1. Dy2CO in No. 166: Meep, on r²SCAN wire grid polarizer contrast ratio at 193 nm 40.6 dB, 193 nm transmittance as a wire-grid polarizer 26 %
2. cesium sulfide (Cs2S) in No. 62: Meep, on r²SCAN+U+rVV10 with the gap of HSE06 wire grid polarizer contrast ratio at 193 nm 15.9 dB, 193 nm transmittance as a wire-grid polarizer 31 %
3. chalcopyrite MgSiP2, gap: HSE06, wavelength: 193, period: 100, width: 30, height: 150: an index that was given by hand (remark: with an index that was given by hand) wire grid polarizer contrast ratio at 193 nm 22.3 dB, 193 nm transmittance as a wire-grid polarizer 40 %, 193 nm refractive index (RI) of the film 1.76, imaginary refractive index k of the film at 193 nm 3.09
4. La8Ir4Pd in I4/mcm: Meep, on r²SCAN wire grid polarizer contrast ratio at 193 nm 10.3 dB, 193 nm transmittance as a wire-grid polarizer 26 %
5. sodium gallium germanide (Na2Ga7Ge) in No. 115: Meep, on r²SCAN wire grid polarizer contrast ratio at 193 nm 5.5 dB, 193 nm transmittance as a wire-grid polarizer 27 %
6. AlV3O6 in C2: Meep, on r²SCAN+U with the gap of HSE06 wire grid polarizer contrast ratio at 193 nm 11.9 dB, 193 nm transmittance as a wire-grid polarizer 51 %
7. YIn2Sn in P4/mmm, gap: HSE06, wavelength: 193, period: 100, width: 30, height: 150: Meep, on PBEsol wire grid polarizer contrast ratio at 193 nm 7.4 dB, 193 nm transmittance as a wire-grid polarizer 28 %
8. barium nitride (Ba2N) in No. 166: Meep, on r²SCAN wire grid polarizer contrast ratio at 193 nm 13.2 dB, 193 nm transmittance as a wire-grid polarizer 25 %
9. α-Sr2V2O7 in P-1: Meep, on r²SCAN with the gap of HSE06 wire grid polarizer contrast ratio at 193 nm 25.2 dB, 193 nm transmittance as a wire-grid polarizer 34 %
10. YU2Ni9 intermetallic in No. 166: Meep, on r²SCAN wire grid polarizer contrast ratio at 193 nm 14.5 dB, 193 nm transmittance as a wire-grid polarizer 29 %
11. BaMnTeO6 in P312, gap: own, wavelength: 193, period: 100, width: 30, height: 150: Meep, on r²SCAN+U wire grid polarizer contrast ratio at 193 nm 9.6 dB, 193 nm transmittance as a wire-grid polarizer 36 %
12. titanium vanadium oxide (Ti6VO12) in No. 148, gap: HSE06, wavelength: 193, period: 80, width: 24, height: 150: Meep, on r²SCAN wire grid polarizer contrast ratio at 193 nm 55.5 dB, 193 nm transmittance as a wire-grid polarizer 32 %
13. rhombohedral Sb2Te3, gap: own, wavelength: 193, period: 100, width: 30, height: 150: Meep, on r²SCAN+rVV10 wire grid polarizer contrast ratio at 193 nm 13.7 dB, 193 nm transmittance as a wire-grid polarizer 25 %
14. praseodymium osmium oxide (Pr6OsO12) in No. 148: Meep, on r²SCAN with the gap of HSE06 wire grid polarizer contrast ratio at 193 nm 7.9 dB, 193 nm transmittance as a wire-grid polarizer 58 %
15. joséite-B (Bi4Te2S), gap: HSE06, wavelength: 193, period: 100, width: 30, height: 150: Meep, on r²SCAN wire grid polarizer contrast ratio at 193 nm 2.6 dB, 193 nm transmittance as a wire-grid polarizer 15 %
16. vanadium molybdenum oxide (VMo2O6) in No. 136: Meep, on r²SCAN+U wire grid polarizer contrast ratio at 193 nm 39.0 dB, 193 nm transmittance as a wire-grid polarizer 28 %